Calculated properties

formula  space group  method  result
CsLu5Se8  C2/m  r2SCAN+rVV10  VBM-referenced center of mass of the occupied Se 4p partial DOS -1.95 eV
Rb<sub>2</sub>Pd<sub>4</sub>U<sub>6</sub>Se<sub>17</sub>  P4/mnc, #128  r2SCAN+rVV10  VBM-referenced center of mass of the occupied U 5f partial DOS -0.90 eV; Se 4p electron count per atom (filled states) 4.4; VBM-referenced center of mass of the occupied Se 4p partial DOS -2.88 eV
CsCdNpI<sub>6</sub>  C2, #5  r2SCAN+U  VBM-referenced center of mass of the occupied Np 5f partial DOS -0.50 eV; I 5p electron count per atom (filled states) 5.5; VBM-referenced center of mass of the occupied I 5p partial DOS -1.61 eV
CsEuBr3  Pnma  r2SCAN+rVV10  VBM-referenced center of mass of the occupied Br 4p partial DOS -4.57 eV
BaAg<sub>2</sub>SiSe<sub>2</sub>S<sub>2</sub>  C2, #5  r2SCAN+rVV10  VBM-referenced center of mass of the occupied Se 4p partial DOS -3.52 eV; S 3p electron count per atom (filled states) 4.9; VBM-referenced center of mass of the occupied S 3p partial DOS -3.83 eV
InIrSe<sub>3</sub>  R-3, #148  r2SCAN+rVV10  VBM-referenced center of mass of the occupied Se 4p partial DOS -3.19 eV
Zn<sub>3</sub>In<sub>2</sub>S<sub>6</sub>  P3m1, #156  r2SCAN+rVV10  VBM-referenced center of mass of the occupied S 3p partial DOS -3.69 eV
Cs<sub>2</sub>SnS<sub>14</sub>  P2<sub>1</sub>/c, #14  r2SCAN+rVV10  VBM-referenced center of mass of the occupied S 3p partial DOS -3.37 eV
K<sub>2</sub>AgYCl<sub>6</sub>  P2<sub>1</sub>/c, #14  r2SCAN+rVV10  VBM-referenced center of mass of the occupied Cl 3p partial DOS -2.28 eV
PbPdBr<sub>6</sub>  C2/c, #15  r2SCAN+rVV10  VBM-referenced center of mass of the occupied Br 4p partial DOS -1.65 eV
KCuThSe<sub>2</sub>S  Cmcm, #63  r2SCAN+rVV10  VBM-referenced center of mass of the occupied Th 5f partial DOS -1.37 eV; Se 4p electron count per atom (filled states) 4.7; VBM-referenced center of mass of the occupied Se 4p partial DOS -2.00 eV; S 3p electron count per atom (filled states) 4.7; VBM-referenced center of mass of the occupied S 3p partial DOS -2.89 eV
Rb2KPaCl8  P2/m  r2SCAN+rVV10  VBM-referenced center of mass of the occupied Pa 5f partial DOS -3.26 eV; Cl 3p electron count per atom (filled states) 5.4; VBM-referenced center of mass of the occupied Cl 3p partial DOS -2.80 eV
SrGa<sub>2</sub>Te<sub>4</sub>  I4/m, #87  r2SCAN+rVV10  VBM-referenced center of mass of the occupied Te 5p partial DOS -1.92 eV
NaCrGe<sub>2</sub>Cl<sub>8</sub>  P-1, #2  r2SCAN+U+rVV10  VBM-referenced center of mass of the occupied Cl 3p partial DOS -2.21 eV
USCl3  Imma  r2SCAN+rVV10  VBM-referenced center of mass of the occupied Cl 3p partial DOS -2.58 eV
Ba2InSbTe5  Cmc21  r2SCAN+rVV10  VBM-referenced center of mass of the occupied Sb 5s partial DOS -8.51 eV; Sb 5p electron count per atom (filled states) 2.6; Te 5s electron count per atom (filled states) 1.8; VBM-referenced center of mass of the occupied Te 5s partial DOS -10.47 eV; Te 5p electron count per atom (filled states) 4.8; VBM-referenced center of mass of the occupied Te 5p partial DOS -1.88 eV
Ba<sub>3</sub>GeAs<sub>4</sub>  Pnma, #62  r2SCAN+rVV10  VBM-referenced center of mass of the occupied As 4s partial DOS -9.80 eV; As 4p electron count per atom (filled states) 4.2; VBM-referenced center of mass of the occupied As 4p partial DOS -1.73 eV
monoclinic KPb<sub>2</sub>Br<sub>5</sub>  -  r2SCAN+rVV10  VBM-referenced center of mass of the occupied Br 4p partial DOS -1.55 eV
Rb<sub>3</sub>ScAs<sub>2</sub>  Ibam, #72  r2SCAN+rVV10  VBM-referenced center of mass of the occupied As 4p partial DOS -1.15 eV
InI<sub>2</sub>Br  P1, #1  r2SCAN+rVV10  VBM-referenced center of mass of the occupied Br 4p partial DOS -2.02 eV
Rb<sub>2</sub>Na<sub>3</sub>TlI<sub>6</sub>  C2/m, #12  r2SCAN+rVV10  VBM-referenced center of mass of the occupied I 5p partial DOS -1.23 eV
Cs4BiSbCl12  I41/amd  r2SCAN+rVV10  VBM-referenced center of mass of the occupied Sb 5s partial DOS -9.70 eV; Sb 5p electron count per atom (filled states) 2.2; Cl 3p electron count per atom (filled states) 5.5; VBM-referenced center of mass of the occupied Cl 3p partial DOS -2.45 eV
KAsS<sub>3</sub>  P2<sub>1</sub>, #4  r2SCAN+rVV10  VBM-referenced center of mass of the occupied S 3p partial DOS -2.74 eV
BiMnSe<sub>2</sub>I  C2/m, #12  r2SCAN+rVV10  VBM-referenced center of mass of the occupied Se 4p partial DOS -2.65 eV; I 5p electron count per atom (filled states) 5.5; VBM-referenced center of mass of the occupied I 5p partial DOS -2.41 eV
In<sub>3</sub>TiCl<sub>6</sub>  P2<sub>1</sub>/c, #14  r2SCAN+U+rVV10  VBM-referenced center of mass of the occupied Cl 3p partial DOS -3.51 eV
Li3CeSb2  P-3m1  r²SCAN  VBM-referenced center of mass of the occupied Sb 5p partial DOS -1.89 eV
InCrSn<sub>2</sub>Cl<sub>8</sub>  P-1, #2  r2SCAN+U+rVV10  VBM-referenced center of mass of the occupied Sn 5s partial DOS -4.59 eV; Sn 5p electron count per atom (filled states) 1.3; Cl 3p electron count per atom (filled states) 5.4; VBM-referenced center of mass of the occupied Cl 3p partial DOS -2.67 eV
AgBi<sub>2</sub>InS<sub>5</sub>  Cmc2<sub>1</sub>, #36  r²SCAN  VBM-referenced center of mass of the occupied In 5s partial DOS -6.42 eV; In 5p electron count per atom (filled states) 1.5; S 3p electron count per atom (filled states) 4.7; VBM-referenced center of mass of the occupied S 3p partial DOS -2.77 eV
KIn<sub>5</sub>Te<sub>8</sub>  C2/m, #12  r2SCAN+rVV10  VBM-referenced center of mass of the occupied Te 5s partial DOS -10.64 eV; Te 5p electron count per atom (filled states) 4.4; VBM-referenced center of mass of the occupied Te 5p partial DOS -2.09 eV
Ba2SnS4  P21/c  r2SCAN+rVV10  VBM-referenced center of mass of the occupied S 3p partial DOS -1.61 eV
K<sub>2</sub>Li<sub>2</sub>ThS<sub>4</sub>  C2/m, #12  r²SCAN  VBM-referenced center of mass of the occupied S 3p partial DOS -1.12 eV
KTl<sub>2</sub>Sn<sub>2</sub>Br<sub>7</sub>  Imm2, #44  r2SCAN+rVV10  VBM-referenced center of mass of the occupied Sn 5s partial DOS -5.63 eV; Sn 5p electron count per atom (filled states) 1.6; Br 4p electron count per atom (filled states) 5.4; VBM-referenced center of mass of the occupied Br 4p partial DOS -2.71 eV